{"compound": "Dy₉H₁₁S₈", "space_group": "#166", "method": "r2SCAN+rVV10 with independent particles and HSE06's gap, where absorption reaches 1 per μm", "photon energy at which the absorption coefficient reaches 1 μm⁻¹ [eV]": 2.82}
{"compound": "GdAuTi₂O₆", "space_group": "#26", "method": "r2SCAN meta-GGA", "B0 [GPa]": 152}
{"compound": "Fe₃Co₂NiSi₂", "space_group": "#132", "method": "r2SCAN meta-GGA", "maximum local magnetic moment [Bohr magnetons]": 2.98, "magnetization [T]": 1.49, "abs((N_↑ − N_↓)/(N_↑ + N_↓)) at EF [%]": 14, "energy of the lowest non-ferromagnetic order relative to the ferromagnetic state [meV per magnetic atom]": 107}
{"compound": "Sr₂NiRh₃O₈", "space_group": "#166", "method": "r2SCAN meta-GGA", "B0 [GPa]": 126}
{"compound": "Rh2Ir", "space_group": "Pnma", "method": "r2SCAN meta-GGA", "R(58.4 nm) from TDDFT [%]": 28.7, "R(30.4 nm) from TDDFT [%]": 2.56, "TDDFT absorption depth at 58.4 nm [nm]": 3.5, "TDDFT absorption depth at 30.4 nm [nm]": 12.1}
{"compound": "Ca₂Nb₂O₇ (calcium pyroniobate)", "space_group": "#4", "method": "HSE06 hybrid DFT", "magnetic moment per atom [μB/atom]": 0.00}
{"compound": "HfSnO₄", "space_group": "#113", "method": "Boltzmann equation in r2SCAN", "proportion of κL due to wave-like phonon tunnelling at 300 K (Boltzmann equation, r2SCAN) [%]": 1.36, "κph anisotropy ratio (max/min, 300 K, r2SCAN-BTE)": 1.36, "lattice thermal conductivity along the least conductive direction at 300 K (BTE, r2SCAN) [W/m·K]": 18.73, "average phonon linewidth-to-frequency ratio at 300 K from the Boltzmann transport equation with r2SCAN [%]": 1.15, "isotropic average of the lattice thermal conductivity at 300 K at the r2SCAN level [W/m·K]": 21.0}
{"compound": "NaCa3Ni4H12", "space_group": "Im-3m", "method": "r2SCAN meta-GGA", "mass density [g cm⁻³]": 3.87, "signed distance to the hull of all other phases (positive above) [meV atom⁻¹]": -13, "electronic density of states at the Fermi level N(EF) [per eV per atom]": 0.15}